Simulation summary

- SrAl2 (Imma): r2SCAN+D3(BJ) density of states N(E) averaged over approximately EF ± 0.4 eV 0.276 states/eV per atom
- Pb7Ge9 (P3m1), on the lattice of Sn7Ge9: HISS+SOC density of states N(E) averaged over approximately EF ± 0.4 eV 0.143 states/eV per atom
- hexagonal MgB₂: rSCAN density of states N(E) averaged over approximately EF ± 0.4 eV 0.215 states/eV per atom
- MgMoSe4 (C2/c), -3% biaxial strain in the (010) plane: LDA density of states N(E) averaged over approximately EF ± 0.4 eV 0.372 states/eV per atom, E(ε) − E(0) 11.25 meV/atom, ⟨σ∥⟩ (tension positive) -2.429 GPa
- monoclinic ordered AgInSe₀.₅S₁.₅ (Pm): r²SCAN density of states N(E) averaged over approximately EF ± 0.4 eV 0.053 states/eV per atom, maximum zone-centre vibrational frequency of the computational cell 354.6 cm⁻¹, AgInS₂–AgInSe₂ mixing energy (Pmn21 endmembers as reference) -1.375 meV/atom
- HfTi4ZrN6 (P4/mmm): mBEEF density of states N(E) averaged over approximately EF ± 0.4 eV 0.380 states/eV per atom
- tetragonal Hf₃Nb₅Ru₄ (I4/mmm), +2% uniaxial deformation along [001]: v2-sregTM density of states N(E) averaged over approximately EF ± 0.4 eV 0.755 states/eV per atom
- monoclinic ordered Ba₀.₂₅Ca₀.₇₅ZnGe (C2/m), -2.4% uniaxial deformation along [001]: vdW-DF2 density of states N(E) averaged over approximately EF ± 0.4 eV 0.254 states/eV per atom, E(ε) − E(0) 3.514 meV/atom, axial stress under uniaxial loading (tensile positive) -1.880 GPa
- tetragonal Rh₅Co (P4/mmm), under 3 GPa: PBEsol density of states N(E) averaged over approximately EF ± 0.4 eV 1.359 states/eV per atom, maximum zone-centre vibrational frequency of the computational cell 262.5 cm⁻¹, highest spin magnetic moment among all atomic sites 1.521 μB
- orthorhombic CaNbO₃ (Imma): r²SCAN density of states N(E) averaged over approximately EF ± 0.4 eV 0.335 states/eV per atom
- rhombohedral FeIr₃ (R3̄m): PBEsol+SOC density of states N(E) averaged over approximately EF ± 0.4 eV 1.253 states/eV per atom, highest spin magnetic moment among all atomic sites 2.617 μB, magnitude of the largest atomic orbital magnetic moment 0.107 μB
- tetragonal Sc₃Ti₃Ru₂Al₄ (I4/mmm), +6.75% shear, axes [100] and [001]: HSE06 density of states N(E) averaged over approximately EF ± 0.4 eV 0.522 states/eV per atom, E(ε) − E(0) 21.36 meV/atom, shear stress 6.276 GPa
- tetragonal TiNb₂Fe₂Pd (I4mm): r²SCAN density of states N(E) averaged over approximately EF ± 0.4 eV 0.775 states/eV per atom, maximum zone-centre vibrational frequency of the computational cell 331.2 cm⁻¹
- orthorhombic ZrS (Cmcm): r²SCAN density of states N(E) averaged over approximately EF ± 0.4 eV 0.391 states/eV per atom, maximum zone-centre vibrational frequency of the computational cell 340.0 cm⁻¹
- monoclinic Ti₂Bi₅O₁₂ (C2/m): r²SCAN density of states N(E) averaged over approximately EF ± 0.4 eV 0.159 states/eV per atom
- monoclinic InAl₂N₂P (Cm): MS1 density of states N(E) averaged over approximately EF ± 0.4 eV 0.057 states/eV per atom